{"formula": "3-atom Pd cluster on TiN(111) capped by 1 ML NH occupying the N sites of the following layer", "case": "lowest form found, unreacted with the surface", "xc": "r²SCAN+rVV10", "remark": "this method missed its lab check; an idealized termination", "energy gain per atom on clustering of isolated adatoms (positive if clustering is favourable) [eV]": 0.64, "dissociation energy for loss of one atom as an isolated adatom [eV]": 1.39, "mean adsorption energy per atom relative to free atoms (positive = exothermic) [eV]": 2.14}